Calculated properties

compound; method; remark; result
1L-GeS/1L-ZrS₃; r2SCAN+rVV10 with HSE06 band edges; -; band offset CBM(GeS) − CBM(ZrS₃) 1.49 eV
1L-WSi₂N₄/1L-MoS₂; r2SCAN+rVV10 with HSE06 band edges; -; band offset CBM(WSi₂N₄) − CBM(MoS₂) 1.19 eV
1L-BN/1L-BiOBr; r2SCAN+rVV10 with HSE06 band edges; -; band offset CBM(BN) − CBM(BiOBr) 3.83 eV
1L-Ca(OH)₂/1L-SiH; r2SCAN+rVV10 with HSE06 band edges; -; band offset CBM(Ca(OH)₂) − CBM(SiH) 1.69 eV
1L-SnS/1L-GeI₂; r2SCAN+rVV10 with HSE06 band edges; -; band offset CBM(SnS) − CBM(GeI₂) 0.650 eV
MoSe2 on TiNBr; r2SCAN+rVV10 with HSE06 band edges; unreliable, as it has next to no gap; band offset CBM(MoSe₂) − CBM(TiNBr) 1.54 eV
1L-YOBr/1L-GeBi₂Te₄; r2SCAN+rVV10 with HSE06 band edges; -; band offset CBM(YOBr) − CBM(GeBi₂Te₄) 2.51 eV
WTeS on phosphorene; r2SCAN+rVV10 with HSE06 band edges; -; band offset CBM(WTeS) − CBM(phosphorene) -0.542 eV
SrFI on BiClTe; r2SCAN+rVV10 with HSE06 band edges; -; band offset CBM(SrFI) − CBM(BiClTe) 2.62 eV
1L-PtTe₂/1L-In2Se3-up; r2SCAN+rVV10 with HSE06 band edges; unreliable, as it has next to no gap; band offset CBM(PtTe₂) − CBM(In₂Se₃-up) 1.08 eV
1L-GeI₂/1L-In2Se3-tet; r2SCAN+rVV10 with HSE06 band edges; -; band offset CBM(GeI₂) − CBM(In₂Se₃-tet) 0.385 eV
1L-HfSSe/1L-MoSSe; r2SCAN+rVV10 with HSE06 band edges; -; band offset CBM(HfSSe) − CBM(MoSSe) -1.11 eV
1L-ZrNBr/1L-HfNBr; r2SCAN+rVV10 with HSE06 band edges; -; band offset CBM(ZrNBr) − CBM(HfNBr) -0.408 eV
1L-PtSeTe/1L-PdSe₂; r2SCAN+rVV10 with HSE06 band edges; -; band offset CBM(PtSeTe) − CBM(PdSe₂) -0.0918 eV
1L-CaI₂/1L-PtSSe; r2SCAN+rVV10 with HSE06 band edges; -; band offset CBM(CaI₂) − CBM(PtSSe) 1.44 eV
1L-MoSi₂N₄/1L-SnSe₂; r2SCAN+rVV10 with HSE06 band edges; -; band offset CBM(MoSi₂N₄) − CBM(SnSe₂) 1.45 eV
1L-PbO/1L-MoₓW₁₋ₓSe₂ (x = 0.75); r2SCAN+rVV10 with HSE06 band edges; -; band offset CBM(PbO) − CBM(Mo₀.₇₅W₀.₂₅Se₂) 1.80 eV
1L-CaFI/1L-CdI₂; r2SCAN+rVV10 with HSE06 band edges; -; band offset CBM(CaFI) − CBM(CdI₂) 1.76 eV
1L-HfSSe/1L-PtSeTe; r2SCAN+rVV10 with HSE06 band edges; unreliable, as it has next to no gap; band offset CBM(HfSSe) − CBM(PtSeTe) -0.964 eV
1L-MoS₂/1L-InSe; r2SCAN+rVV10 with HSE06 band edges; -; band offset CBM(MoS₂) − CBM(InSe) -0.114 eV
CH on In2Se3-down; r2SCAN+rVV10 with HSE06 band edges; -; band offset CBM(CH) − CBM(In₂Se₃-down) 2.93 eV
1L-HfNI/1L-HfNCl; r2SCAN+rVV10 with HSE06 band edges; -; band offset CBM(HfNI) − CBM(HfNCl) 0.274 eV
1L-SrFI/1L-MoTeSe; r2SCAN+rVV10 with HSE06 band edges; -; band offset CBM(SrFI) − CBM(MoTeSe) 2.36 eV
1L-MgI₂/1L-WSeS; r2SCAN+rVV10 with HSE06 band edges; -; band offset CBM(MgI₂) − CBM(WSeS) 1.48 eV